{"compound": "monoclinic hafnium oxide", "system": "La incorporated on the Hf sublattice, charge +2, spin 3/2, about C1 symmetry, nucleus: Hf with 7 O at 2.05 to 2.18 Å, 7.05 Å from the atom with the most spin", "method": "DD-PBE0 on HSE06 geometries", "remark": "a lower, rearranged state exists; the isotropic part lacks core polarization", "isotropic ¹⁷⁷Hf hyperfine coupling a [MHz]": -8.27, "axial ¹⁷⁷Hf hyperfine coupling b (A∥ = a + 2b) [MHz]": 0.24}
{"compound": "HZO", "space_group": "Pc, #7", "system": "Ti incorporated on the Hf sublattice, polar orthorhombic phase, Hf and Zr in alternate (001) planes, charge +1, spin 1/2, about C1 symmetry, nucleus: Hf with 7 O at 2.09 to 2.24 Å, 2.13 Å from the atom with the most spin", "method": "HSE", "remark": "hardly checked against measurements for such a metal; a lower, rearranged state exists; the isotropic part lacks core polarization", "isotropic ¹⁷⁷Hf hyperfine coupling a [MHz]": -17.0, "axial ¹⁷⁷Hf hyperfine coupling b (A∥ = a + 2b) [MHz]": -0.51}